{"formula": "InLaLi₂", "sg": "Fm-3m", "case": "at the lattice parameters of Li₂LuIn", "xc": "r2SCAN+rVV10", "remark": "doubtful", "DOS within ~0.2 eV of E_F [states/eV per atom]": 0.209, "average Fermi velocity [10⁵ m/s]": 4.179}
{"formula": "Zr₃N₂", "sg": "R-3c", "case": "-1.5% isotropic strain within the (10-10) plane", "xc": "RPBE", "DOS within ~0.2 eV of E_F [states/eV per atom]": 0.412}
{"formula": "ordered Hf₀.₂₅Ti₀.₇₅Si", "sg": "Pmmm", "xc": "DFT-PBEsol", "DOS within ~0.2 eV of E_F [states/eV per atom]": 0.524}
{"formula": "TiOCl", "case": "freestanding sheet, at the lattice parameters of VOCl", "xc": "DFT (r2SCAN)", "DOS within ~0.2 eV of E_F [states/eV per atom]": 0.462}
{"formula": "Nb₃HfN₄", "sg": "R-3m", "xc": "DFT (r2SCAN)", "DOS within ~0.2 eV of E_F [states/eV per atom]": 0.381}
{"formula": "Fe₃Mn", "sg": "Pm-3m", "case": "+1% isotropic strain within the (001) plane", "xc": "DFT (r2SCAN)", "remark": "doubtful", "DOS within ~0.2 eV of E_F [states/eV per atom]": 1.478, "average Fermi velocity [10⁵ m/s]": 2.878}
{"formula": "AgAuPd₂", "sg": "Fm-3m", "xc": "DFT-PBE", "remark": "doubtful", "DOS within ~0.2 eV of E_F [states/eV per atom]": 0.525, "average Fermi velocity [10⁵ m/s]": 3.656}
{"formula": "TaWS₄", "sg": "P-6m2", "xc": "r2SCAN+rVV10", "DOS within ~0.2 eV of E_F [states/eV per atom]": 0.373}
{"formula": "AuNiSi₄", "sg": "P4/mmm", "case": "at 3 gigapascals", "xc": "DFT-PBE", "remark": "doubtful", "DOS within ~0.2 eV of E_F [states/eV per atom]": 0.376}
{"formula": "AlTiBi₂O₆", "sg": "Amm2", "xc": "DFT-PBEsol", "DOS within ~0.2 eV of E_F [states/eV per atom]": 0.365, "spin polarisation in the vicinity of the Fermi level [%]": 41.13, "largest local spin magnetic moment μ_spin [μ_B]": 0.375}
{"formula": "ordered TiVSi₁.₅Ge₀.₅", "sg": "Pmm2", "case": "-1.5% uniaxial strain parallel to [001]", "xc": "DFT-PBE", "DOS within ~0.2 eV of E_F [states/eV per atom]": 0.636}
{"formula": "GeReSe₄", "sg": "P3m1", "case": "at 0.5 gigapascals", "xc": "r2SCAN+rVV10", "DOS within ~0.2 eV of E_F [states/eV per atom]": 0.572, "spin polarisation in the vicinity of the Fermi level [%]": 58.13, "largest local spin magnetic moment μ_spin [μ_B]": 0.882}
{"formula": "NiPdGe₂", "sg": "Pmc2₁", "case": "at the lattice parameters of PdNiSi₂", "xc": "DFT (LDA)", "DOS within ~0.2 eV of E_F [states/eV per atom]": 0.257}
{"formula": "InSn2N", "sg": "P63/mmc", "xc": "LAK", "remark": "doubtful: the k-mesh, or the interpolation on it, may be too coarse", "DOS within ~0.2 eV of E_F [states/eV per atom]": 0.332}
{"formula": "SnCo₄P", "sg": "P-6m2", "xc": "DFT-PBE", "DOS within ~0.2 eV of E_F [states/eV per atom]": 1.021, "spin polarisation in the vicinity of the Fermi level [%]": -13.25, "largest local spin magnetic moment μ_spin [μ_B]": 0.596}
{"formula": "TaRuNiCo", "sg": "Pmmm", "xc": "DFT (r2SCAN)", "DOS within ~0.2 eV of E_F [states/eV per atom]": 0.590, "average Fermi velocity [10⁵ m/s]": 4.060, "spin polarisation in the vicinity of the Fermi level [%]": -38.22, "largest local spin magnetic moment μ_spin [μ_B]": 1.266}
{"formula": "Nb2CN", "sg": "Imm2", "xc": "DFT (r2SCAN)", "DOS within ~0.2 eV of E_F [states/eV per atom]": 0.517, "average Fermi velocity [10⁵ m/s]": 3.455}
{"formula": "ZnGeN₂", "sg": "P-6m2", "xc": "PBE+D3(BJ)", "DOS within ~0.2 eV of E_F [states/eV per atom]": 0.389, "average Fermi velocity [10⁵ m/s]": 3.413}
{"formula": "Cd₂SnSeTe₂", "sg": "P-3m1", "xc": "DFT (LDA)", "DOS within ~0.2 eV of E_F [states/eV per atom]": 0.176}
{"formula": "MgLa2Ni2", "sg": "P4/mbm", "case": "-1% biaxial strain in the (001) plane", "xc": "DFT-PBE", "remark": "doubtful", "DOS within ~0.2 eV of E_F [states/eV per atom]": 0.722}
{"formula": "ordered NiSi₀.₂₅Ge₀.₇₅", "sg": "Pm", "xc": "DFT (r2SCAN)", "DOS within ~0.2 eV of E_F [states/eV per atom]": 0.265}
{"formula": "Cr", "sg": "Im-3m", "xc": "DFT-PBEsol", "remark": "doubtful", "DOS within ~0.2 eV of E_F [states/eV per atom]": 0.699, "average Fermi velocity [10⁵ m/s]": 5.215, "ħω_p (directional average) [eV]": 7.044, "(ρλ)_avg over directions [10⁻¹⁶ Ω m²]": 6.001}
{"formula": "TiB", "sg": "Pnma", "case": "+0.5% isotropic strain within the (001) plane", "xc": "PBE+rVV10L", "DOS within ~0.2 eV of E_F [states/eV per atom]": 0.491}
{"formula": "GaAu₅", "sg": "R32", "case": "+2% isotropic strain within the (11-20) plane", "xc": "PW91", "DOS within ~0.2 eV of E_F [states/eV per atom]": 0.328}